Computed values

borosilicate glass (BSG) with 4 B atoms per 15 Si atoms (Si30B8O72 cell), reaction B-O + H2 → B-H + H-O of one molecule with one B-O bond, one 1.37 Å B–O bond chosen for a low transition state, attacked B bonded to 3 O, leaving O bonded to 1 B and 1 Si at 125° to the bond, in the product | r2SCAN+rVV10 (remark: the glass is a bond-switching model; the attacked bond doesn't fully break) | net Bader charge of the boron atom under attack 2.28 e | atoms-in-molecules (AIM) net charge of the leaving oxygen -1.46 e | QTAIM charge of the molecule's attacking H atom -0.64 e | partial charge (Bader) on the transferred H 0.66 e